DFT results

harmonic transition-state theory on optB88-vdW//rev-vdW-DF2 predicts that the loss of one H atom from adsorbed CH3CH(CH3)OH to the Ru(0001) surface, leaving CH3C(CH3)OH* and H*, at a PF3 precoverage of 2.9 per nm² (simulation cell of 1.02 nm² in the surface plane) (remark: the same calculation in rev-vdW-DF2 missed its lab check on clean surfaces' barriers; any barrier to entering the layer is left out; may be too fast, as any rise to the separated fragments isn't counted) has a log10(reaction probability per collision from the gas) at 300 °C, site blocking by the layer ignored of -1.1.
harmonic transition-state theory on r2SCAN+rVV10//rev-vdW-DF2 gives RhCl(CO)2(ads) → Rh(CO)2(ads) + Cl(ads) on Rh(111) at an Al precoverage of 11.9 nm⁻² (simulation cell of 1.01 nm² in the surface plane) (remark: the same calculation in rev-vdW-DF2 missed its lab check on clean surfaces' barriers; the search may have missed a lower arrangement of the layer; the slab's lower magnetic state isn't used; may be too fast, as any rise to the separated fragments isn't counted) a log₁₀ of the surface reaction probability per collision from the gas phase at 300 °C of 0.0.
harmonic transition-state theory on RPBE//rev-vdW-DF2 predicts that SiHCl3* → SiHCl2* + Cl* on tetragonal MoSi2(112), Si-terminated, 8.1 CO nm⁻² precoverage (simulation cell of 1.24 nm² in the surface plane) (remark: the layer has a lower arrangement that the search missed; the barrier may be too high, as the path starts above the reactants' lowest state; the surface itself rearranges; counts from the reactant's rearranged layer; the top may be too high, as its layer is in a higher form than the reactant's; may include a further rebuilding of the surface; a lower path, on which other bonds change too, may exist; may be too fast, as any rise to the separated fragments isn't counted) has a log10(reaction probability per collision from the gas) at 300 °C, site blocking by the layer ignored of -17.4.
harmonic transition-state theory on rev-vdW-DF2 gives the reaction Si2H6* → 2 SiH3* on Si-terminated Mo3Si(110) precovered with 5.9 I per nm² (1.35 nm² cell) (remark: this method missed its lab check on clean surfaces' barriers; the layer rearranges into a higher form than its reference, and a lower one may exist) a log10(reaction probability per collision from the gas) at 300 °C, site blocking by the layer ignored of -17.2.
harmonic transition-state theory on rev-vdW-DF2 gives BH3(ads) → BH2(ads) + H(ads) on Mo(321) at a Br precoverage of 7.2 nm⁻² (simulation cell of 1.11 nm² in the surface plane) (remark: this method missed its lab check on clean surfaces' barriers; any barrier to entering the layer is left out) a log10(reaction probability per collision from the gas) at 300 °C, site blocking by the layer ignored of 0.0.
harmonic transition-state theory on optB88-vdW//rev-vdW-DF2 predicts that the reaction Ni(iPr-amd)2* → Ni(iPr-amd)* + iPr-amd* on Ni/Si-terminated NiSi(111) precovered with 3.9 Cl per nm² (1.54 nm² cell, iPr-amd: N,N'-diisopropylacetamidinate) (remark: the same calculation in rev-vdW-DF2 missed its lab check on clean surfaces' barriers; the saddle has no imaginary mode on a rigid slab; the layer rearranges into a higher form than its reference, and a lower one may exist; the search may have missed a lower arrangement of the layer; may be too fast, as any rise to the separated fragments isn't counted) has a log10(reaction probability per collision from the gas) at 300 °C, site blocking by the layer ignored of 0.0.
harmonic transition-state theory on r2SCAN+rVV10//rev-vdW-DF2 predicts that the reaction SiH2I2* → SiHI2* + H* on Si-terminated IrSi(011) (axes b < a < c) precovered with 2.5 CH2CHCH2 per nm² (1.57 nm² cell) (remark: the same calculation in rev-vdW-DF2 missed its lab check on clean surfaces' barriers) has a log10(reaction probability per collision from the gas) at 300 °C, site blocking by the layer ignored of -3.3.
harmonic transition-state theory on rev-vdW-DF2 predicts that Ir(acac)3* → Ir(acac)2* + acac* on H-precovered Ir(211) (5.5 H/nm²) (1.82 nm² cell, acac: acetylacetonate) (remark: this method missed its lab check on clean surfaces' barriers; any barrier to entering the layer is left out; DFT didn't follow the whole path; may be too fast, as any rise to the separated fragments isn't counted) has a log10(reaction probability per collision from the gas) at 300 °C, site blocking by the layer ignored of -0.4.
harmonic transition-state theory on optB88-vdW//rev-vdW-DF2 gives the reaction Cu(hfac)(cod)* → Cu(CF3C(O)CC(CF3)O)(cod)* + H* on Al-terminated θ-CuAl2(001) precovered with 1.6 CH3CH(CH2)CH3 per nm² (1.83 nm² cell, cod: 1,5-cyclooctadiene, hfac: hexafluoroacetylacetonate) (remark: the same calculation in rev-vdW-DF2 missed its lab check on clean surfaces' barriers; the layer has a lower arrangement that the search missed; the layer rearranges into a lower form than its reference; may be too fast, as any rise to the separated fragments isn't counted) a log10(reaction probability per collision from the gas) at 300 °C, site blocking by the layer ignored of 0.0.
harmonic transition-state theory on RPBE//rev-vdW-DF2 gives the reaction SiH3CH3* → CH3* + SiH3* on Si-terminated CoSi2(111) precovered with 5.4 Co per nm² (1.12 nm² cell) (remark: only an estimate, as no saddle converged) a log₁₀ of the surface reaction probability per collision from the gas phase at 300 °C of -2.6.
harmonic transition-state theory on rev-vdW-DF2 gives the reaction AlH(CH3)2* → AlH(CH3)* + CH3* on Al-terminated γ-TiAl(110) precovered with 8.8 Cl per nm² (simulation cell of 1.37 nm² in the surface plane) (remark: this method missed its lab check on clean surfaces' barriers; the layer has a lower arrangement that the search missed; the surface itself rearranges; counts from the reactant's rearranged layer; the top may be too high, as its layer is in a higher form than the reactant's; the search may have missed a lower arrangement of the layer; may include a further rebuilding of the surface; the layer is metastable) a log10(reaction probability per collision from the gas) at 300 °C, site blocking by the layer ignored of -0.1.
harmonic transition-state theory on RPBE//rev-vdW-DF2 gives the surface reaction Si2Cl6* → SiCl2SiCl3* + Cl* over CoSi(100) (Co/Si termination) at an acac coverage of 2.6 per nm² (1.56 nm² cell, acac: acetylacetonate) (remark: getting through the layer probably has a higher barrier; may be too fast, as any rise to the separated fragments isn't counted) a log10(reaction probability per collision from the gas) at 300 °C, site blocking by the layer ignored of -27.4.
harmonic transition-state theory on RPBE//rev-vdW-DF2 predicts that WO2Cl2* → WO2Cl* + Cl* on tetragonal WSi2(112), Si-terminated, 4.0 N(CH3)2 nm⁻² precoverage (simulation cell of 1.24 nm² in the surface plane) (remark: the saddle has no imaginary mode on a rigid slab; the surface itself rearranges; the layer rearranges into a higher form than its reference, and a lower one may exist; any barrier to entering the layer is left out; may be too fast, as any rise to the separated fragments isn't counted) has a log10(reaction probability per collision from the gas) at 300 °C, site blocking by the layer ignored of -24.1.
harmonic transition-state theory on optB88-vdW//rev-vdW-DF2 gives the reaction SiHCl3* → SiHCl2* + Cl* on Si-terminated TaSi2(10-12) precovered with 7.9 Cl per nm² (1.53 nm² cell) (remark: the same calculation in rev-vdW-DF2 missed its lab check on clean surfaces' barriers; the layer has a lower arrangement that the search missed; the surface itself rearranges; counts from the reactant's rearranged layer; the top may be too high, as its layer is in a higher form than the reactant's; may include a further rebuilding of the surface; may be too fast, as any rise to the separated fragments isn't counted) a log10(reaction probability per collision from the gas) at 300 °C, site blocking by the layer ignored of -16.7.
harmonic transition-state theory on rev-vdW-DF2 predicts that the surface reaction SiH2Cl2* → SiHCl2* + H* on the silicon-terminated (111) face of C54-phase TiSi2 at an initial CH3 coverage of 10.3 per nm² (simulation cell of 1.36 nm² in the surface plane) (remark: this method missed its lab check on clean surfaces' barriers; the layer has a lower arrangement that the search missed; the surface itself rearranges; counts from the reactant's rearranged layer; may include a further rebuilding of the surface; the barrier may be too low, as DFT didn't follow the whole path) has a log10(reaction probability per collision from the gas) at 300 °C, site blocking by the layer ignored of -16.1.
harmonic transition-state theory on r2SCAN+rVV10//rev-vdW-DF2 gives the reaction Co(CO)3(NO)* → Co(CO)3* + NO* on Al/Co-terminated CoAl(110) precovered with 3.3 C2H5 per nm² (0.91 nm² cell) (remark: the same calculation in rev-vdW-DF2 missed its lab check on clean surfaces' barriers; the barrier may be too high, as the path starts above the reactants' lowest state; the energy of spin polarization is rev-vdW-DF2's; the program warned about an electronic state; the slab's lower magnetic state isn't used; may be too fast, as any rise to the separated fragments isn't counted) a log10(reaction probability per collision from the gas) at 300 °C, site blocking by the layer ignored of 0.0.